Calculated properties

Calculations on Ba2Mg4AgIn3 (P-4m2) with r2SCAN meta-GGA yield an electrons per atom (filled shells, Ba 5p) of 6.0, a band centre from the Fermi level (filled shells, Ba 5p) of -13.86 eV, an electrons per atom (filled shells, Ag 4d) of 9.9, a band centre from the Fermi level (filled shells, Ag 4d) of -4.95 eV, an electrons per atom (filled shells, In 5s) of 1.6 and a band centre from the Fermi level (filled shells, In 5s) of -5.37 eV.
Calculations on Ru2YSrSi2 (P4mm, #99) with r2SCAN meta-GGA yield an electrons per atom (filled shells, Y 4d) of 2.0, a band centre from the Fermi level (filled shells, Y 4d) of -2.49 eV, an electrons per atom (filled shells, Ru 4d) of 7.6, a band centre from the Fermi level (filled shells, Ru 4d) of -2.64 eV, an electrons per atom (filled shells, Si 3p) of 3.0 and a band centre from the Fermi level (filled shells, Si 3p) of -3.22 eV.
With r2SCAN meta-GGA, we obtain for Nowotny–Juza lithium zinc nitride an electrons per atom (filled shells, Zn 3d) of 10, a band centre from the valence band top (filled shells, Zn 3d) of -6.34 eV, an electrons per atom (filled shells, N 2p) of 4.9 and a band centre from the valence band top (filled shells, N 2p) of -2.84 eV.
Calculations on Au2NaRb3Sb2 (Pm, #6) with r²SCAN+rVV10 yield an electrons per atom (filled shells, Sb 5p) of 4.3 and a band centre from the valence band top (filled shells, Sb 5p) of -1.36 eV.
Calculations on GaCuIrFe (F-43m, #216) with r2SCAN meta-GGA yield an electrons per atom (filled shells, Fe 3d) of 6.6, a band centre from the Fermi level (filled shells, Fe 3d) of -3.27 eV, an electrons per atom (filled shells, Ir 5d) of 8.2, a band centre from the Fermi level (filled shells, Ir 5d) of -3.24 eV, an electrons per atom (filled shells, Cu 3d) of 9.7 and a band centre from the Fermi level (filled shells, Cu 3d) of -3.31 eV.
Calculations on RuYbCa2O6 (P2_1/c, #14) with r2SCAN meta-GGA yield an electrons per atom (filled shells, O 2p) of 5.0 and a band centre from the valence band top (filled shells, O 2p) of -2.78 eV.
Calculations on Ag2PtPdBa6 (P2_1/c, #14) with r2SCAN meta-GGA yield an electrons per atom (filled shells, Ag 4d) of 9.9 and a band centre from the Fermi level (filled shells, Ag 4d) of -4.78 eV.
Calculations on LiKCsH3 (P2_1/m, #11) with r2SCAN meta-GGA yield an electrons per atom (filled shells, Cs 5p) of 6.0, a band centre from the valence band top (filled shells, Cs 5p) of -8.26 eV, an electrons per atom (filled shells, K 3p) of 6.0, a band centre from the valence band top (filled shells, K 3p) of -12.95 eV, an electrons per atom (filled shells, H 1s) of 1.6 and a band centre from the valence band top (filled shells, H 1s) of -0.87 eV.
With r2SCAN meta-GGA, we obtain for AlCu3Y2 (P6_3/mmc, #194) an electrons per atom (filled shells, Y 4d) of 2.3, a band centre from the Fermi level (filled shells, Y 4d) of -2.17 eV, an electrons per atom (filled shells, Cu 3d) of 9.7, a band centre from the Fermi level (filled shells, Cu 3d) of -3.22 eV, an electrons per atom (filled shells, Al 3p) of 2.8 and a band centre from the Fermi level (filled shells, Al 3p) of -2.53 eV.
Calculations on Ga2Zn8Ag (C2/m, #12) with r2SCAN meta-GGA yield an electrons per atom (filled shells, Ag 4d) of 9.8, a band centre from the Fermi level (filled shells, Ag 4d) of -5.61 eV, an electrons per atom (filled shells, Zn 3d) of 10, a band centre from the Fermi level (filled shells, Zn 3d) of -7.87 eV, an electrons per atom (filled shells, Ga 4s) of 1.5 and a band centre from the Fermi level (filled shells, Ga 4s) of -6.42 eV.
Calculations on SnScCuSeS2 (Cmcm, #63) with r2SCAN meta-GGA yield an electrons per atom (filled shells, Se 4p) of 4.8, a band centre from the valence band top (filled shells, Se 4p) of -3.25 eV, an electrons per atom (filled shells, S 3p) of 4.8 and a band centre from the valence band top (filled shells, S 3p) of -3.30 eV.
Calculations on VTi5Se10 (P-1, #2) with r2SCAN meta-GGA yield an electrons per atom (filled shells, Ti 3d) of 2.7, a band centre from the Fermi level (filled shells, Ti 3d) of -2.99 eV, an electrons per atom (filled shells, V 3d) of 3.8, a band centre from the Fermi level (filled shells, V 3d) of -1.89 eV, an electrons per atom (filled shells, Se 4p) of 4.5 and a band centre from the Fermi level (filled shells, Se 4p) of -3.48 eV.
With r2SCAN meta-GGA, we obtain for TaNbCAs (P63mc) an electrons per atom (filled shells, Ta 5d) of 3.9, a band centre from the Fermi level (filled shells, Ta 5d) of -4.13 eV, an electrons per atom (filled shells, Nb 4d) of 4.1, a band centre from the Fermi level (filled shells, Nb 4d) of -3.85 eV, an electrons per atom (filled shells, C 2p) of 3.3 and a band centre from the Fermi level (filled shells, C 2p) of -5.04 eV.
Calculations on InCuF6 (R-3, #148) with r2SCAN meta-GGA yield an electrons per atom (filled shells, F 2p) of 5.6 and a band centre from the valence band top (filled shells, F 2p) of -1.72 eV.
Calculations on InHgCsBr4 (C2/m, #12) with r²SCAN+rVV10 yield an electrons per atom (filled shells, In 5p) of 1.5, an electrons per atom (filled shells, Br 4p) of 5.4 and a band centre from the valence band top (filled shells, Br 4p) of -2.46 eV.
With r2SCAN meta-GGA, we obtain for CmTiO4 (P2/c, #13) an electrons per atom (filled shells, Cm 6d) of 1.3, a band centre from the Fermi level (filled shells, Cm 6d) of -3.28 eV, an electrons per atom (filled shells, Cm 5f) of 6.9, a band centre from the Fermi level (filled shells, Cm 5f) of -1.54 eV, an electrons per atom (filled shells, Ti 3d) of 1.9 and a band centre from the Fermi level (filled shells, Ti 3d) of -3.35 eV.